Calculated properties

r2SCAN meta-GGA gives hexagonal lanthana (+0.8% equibiaxial strain in (10-10)) an E$_{strained}$ − E$_{unstrained}$ of 0.656 meV/atom and an average in-plane stress (tensile positive) of 0.915 GPa.